{"formula": "(100) Ge2 Sn1 surface", "sg": "I-4m2", "case": "4.2 Å thick hydrogen-passivated film", "xc": "HSE06", "electron affinity [eV]": 3.38}
{"formula": "(100) Cd1 Hg1 S2 surface", "sg": "Pna2_1", "case": "thickness t = 3.6 Å", "xc": "TASK", "electron affinity [eV]": 3.29}